Computed values

According to BEEF-vdW on rev-vdW-DF2 geometries, an ordered monolayer of the phosphonic acid C11H23O3P (R-PO(OH)2 → RPO3H* + H*, R = undec-10-enyl, H* on a surface anion) on pristine GaN(10-10) (4.06 molecules per nm², 2 per cell) (remark: this kind of calculation missed its lab check; such changes were mostly too negative; protons moved, so the layer isn't quite the equation's product) has a change in work function on coating (the step in the vacuum level, with no band bending) of 0.92 eV.